Calculated properties

formula & symmetry & system & method & result \\
\hline
Ta3NbWMo3 & Cmm2 & +0.5% biaxial strain in the (001) plane & GGA-PBE & N(E) within ~0.2 eV of E_F 0.711 states/eV per atom; E(ε) − E(0) 0.641 meV atom⁻¹; mean biaxial stress (tension positive) 1.602 GPa \\
L10 NiZn & P4/mmm & +3% biaxial strain in the (001) plane, other dimensions held & WC & N(E) within ~0.2 eV of E_F 0.342 states/eV per atom; Fermi velocity averaged over the Fermi surface 6.709 10⁵ m/s \\